First-principles data

Within PBEsol, Cu2GaAl2 [P-3m1] (remark: without LO-TO splitting) is found to have a highest optical phonon frequency at Γ of 347 cm⁻¹.
Cd3HgSTe3 [Pm] (at 6 gigapascals) was studied in r2SCAN (remark: without LO-TO splitting), where its highest optical phonon frequency at Γ equals 288 cm⁻¹.